Simulation summary

monoclinic Hf$_2$Zr$_3$Se$_{10}$ [C2/m, #12] was studied in TASK, where its hole conductivity effective mass (directional harmonic mean) equals 0.310 m0.
Cd2Mg3HgZn2S8 [C2] was studied in DFT-r2SCAN, where its hole conductivity effective mass (directional harmonic mean) equals 0.479 m0 and its ΔH$_{mix}$ relative to CdHg$_2$ZnS$_4$ (C2) and CdMg$_2$ZnS$_4$ (C2) equals -0.086 meV atom⁻¹.
tetragonal CsK$_2$InBr$_4$ [I4/mmm, #139] was studied in DFT-r2SCAN, where its hole conductivity effective mass (directional harmonic mean) equals 0.511 m0, its Voigt–Reuss–Hill shear modulus equals 6.51 GPa, its polycrystalline Young's modulus (Hill) equals 17.11 GPa, its C11 equals 35.31 GPa, its C12 equals 4.54 GPa and its C13 equals 5.27 GPa.
Within DFT-PBEsol, Cs2CaZn2Se4 [C2/m] is found to have a hole conductivity effective mass (directional harmonic mean) of 0.575 m0, a Voigt–Reuss–Hill shear modulus of 17.18 GPa, a polycrystalline Young's modulus (Hill) of 42.73 GPa, a highest Gamma-point phonon wavenumber of the calculated cell of 238.7 cm-1, an isotropic Poisson ratio (VRH) of 0.243 and a longitudinal acoustic velocity (polycrystalline average) of 3.233 km/s.
Within DFT (LDA), rhombohedral hafnium disulfide [R-3m, #166] is found to have a hole conductivity effective mass (directional harmonic mean) of 0.352 m0.
Within AM05, tetragonal Al$_4$NPAs$_2$ [I-42m, #121] (remark: doubtful) is found to have a hole conductivity effective mass (directional harmonic mean) of 0.361 m0.
Within HLE16, monoclinic Y$_4$N$_2$Te$_3$ [C2/m, #12] (remark: doubtful) is found to have a hole conductivity effective mass (directional harmonic mean) of 0.746 m0.
tetragonal SrCaSO [I4$_1$md, #109] was studied in vdW-DF-C09, where its hole conductivity effective mass (directional harmonic mean) equals 0.910 m0.
Within GLLB-SC, SiGeS2Se2 [P21] (remark: doubtful) is found to have a hole conductivity effective mass (directional harmonic mean) of 2.038 m0.
Within DFT-PBEsol, NaAlPb2O6 [R3] (remark: doubtful) is found to have a hole conductivity effective mass (directional harmonic mean) of 3.060 m0.
Within DFT-r2SCAN, orthorhombic NaAcPb2Se3S [Imm2] is found to have a hole conductivity effective mass (directional harmonic mean) of 0.280 m0 and a ΔH$_{mix}$ relative to NaAcPb$_2$S$_4$ (I-4m2) and NaAcPb$_2$Se$_4$ (I-4m2) of 0.199 meV atom⁻¹.
Sr3Nb2O8 [R-3m] was studied in DFT-r2SCAN, where its hole conductivity effective mass (directional harmonic mean) equals 2.236 m0 and its median photon energy of the optical transitions equals 8.894 eV.
CdSn5S6 [C2/m] was studied in DFT-r2SCAN, where its hole conductivity effective mass (directional harmonic mean) equals 0.265 m0.
Within r²SCAN+rVV10, Sn3ZnO4 [Pm] is found to have a hole conductivity effective mass (directional harmonic mean) of 0.527 m0, a Voigt–Reuss–Hill shear modulus of 16.81 GPa, a polycrystalline Young's modulus (Hill) of 42.94 GPa and an isotropic Poisson ratio (VRH) of 0.277.
Within r²SCAN+rVV10, a two-dimensional (2D) nanosheet of monoclinic Mn$_2$GeBr$_6$ [C2/m, #12] (2 layers thick) is found to have a hole conductivity effective mass (directional harmonic mean) of 1.173 m0 and a largest on-site spin moment of 4.609 μB.
Within MS2, Sc2InN3 [I4/mmm] is found to have a hole conductivity effective mass (directional harmonic mean) of 0.471 m0.
A two-dimensional (2D) nanosheet of In$_2$SeS was studied in rSCAN (remark: doubtful), where its hole conductivity effective mass (directional harmonic mean) equals 3.957 m0.
Cs2KI3 [P-3m1] was studied in r²SCAN+SOC, where its hole conductivity effective mass (directional harmonic mean) equals 1.183 m0.
orthorhombic Ag$_2$SiS$_3$ [Cmc2$_1$, #36] was studied in DFT (LDA), where its hole conductivity effective mass (directional harmonic mean) equals 0.803 m0, its Voigt–Reuss–Hill shear modulus equals 19.22 GPa, its polycrystalline Young's modulus (Hill) equals 52.85 GPa, its isotropic Poisson ratio (VRH) equals 0.375 and its longitudinal acoustic velocity (polycrystalline average) equals 4.509 km/s.
Within r²SCAN+D3(BJ), monoclinic Bi$_2$InO$_4$F [C2/m, #12] is found to have a hole conductivity effective mass (directional harmonic mean) of 1.390 m0.
GeSSe [P21/c] was studied in r²SCAN+D3(BJ), where its hole conductivity effective mass (directional harmonic mean) equals 0.598 m0.
cubic CsRbCa$_2$H$_6$ [Fm-3m, #225] was studied in DFT-HSE06, where its hole conductivity effective mass (directional harmonic mean) equals 1.138 m0, its Voigt–Reuss–Hill shear modulus equals 20.10 GPa, its polycrystalline Young's modulus (Hill) equals 47.66 GPa, its ΔH$_{mix}$ relative to RbCaH$_3$ (Pm-3m) and CsCaH$_3$ (Pm-3m) equals 0.999 meV atom⁻¹, its isotropic Poisson ratio (VRH) equals 0.186 and its longitudinal acoustic velocity (polycrystalline average) equals 4.436 km/s.
Cs5CuBi2 [R-3m] was studied in DFT-r2SCAN, where its hole conductivity effective mass (directional harmonic mean) equals 0.909 m0.
orthorhombic Be$_2$MgZn$_5$S$_8$ [Amm2, #38] was studied in DFT-r2SCAN, where its hole conductivity effective mass (directional harmonic mean) equals 0.472 m0 and its ΔH$_{mix}$ relative to BeZn$_3$S$_4$ (I-42m) and BeMg$_3$S$_4$ (I-42m) equals 1.875 meV atom⁻¹.
Within TM, triclinic LaSeO$_3$F [P-1, #2] is found to have a hole conductivity effective mass (directional harmonic mean) of 2.263 m0.
trigonal Al$_4$P$_2$AsSb [P3m1, #156] was studied in BEEF-vdW, where its hole conductivity effective mass (directional harmonic mean) equals 0.292 m0.
Within vdW-DF-cx, a sheet of In2Te5(II) [C2/c] (2 layers) is found to have a hole conductivity effective mass (directional harmonic mean) of 0.831 m0.
Within DFT-PBEsol, tetragonal Ca2CuAgTe2F2 [P-4m2] (remark: doubtful) is found to have a hole conductivity effective mass (directional harmonic mean) of 0.435 m0.
Within DFT-r2SCAN, a sheet of CrGaSe3 [P21/m] (2 layers) is found to have a hole conductivity effective mass (directional harmonic mean) of 0.527 m0 and a largest on-site spin moment of 3.048 μB.
orthorhombic RbLiBr$_2$ [Immm, #71] was studied in TASK (remark: doubtful), where its hole conductivity effective mass (directional harmonic mean) equals 1.298 m0.
tetragonal AgCd$_2$AlSe$_4$ [I-42m, #121] was studied in DFT-r2SCAN (remark: doubtful), where its hole conductivity effective mass (directional harmonic mean) equals 0.457 m0.
Within DFT-PBEsol, trigonal Ba$_3$AsPS$_8$ [P3m1, #156] (remark: doubtful) is found to have a hole conductivity effective mass (directional harmonic mean) of 0.661 m0.